First-principles data

| Crystal | Space group | System | Method | Remark | E_form [eV] |
|---|---|---|---|---|---|
| PtPdAg14 | Amm2, no. 38 | neutral platinum-on-silver antisite (Pt_Ag) (site 2 of 7), relative to the pure elements, supercell of 32 atoms | DFT (PBEsol) | - | -0.06 |
| V2W5Mo5 | C2/m, no. 12 | neutral molybdenum-site vacancy (v_Mo) (site 3 of 3), relative to the pure elements, supercell of 36 atoms | r2SCAN+SOC | doubtful: it includes the strain energy of another functional's geometry | 4.01 |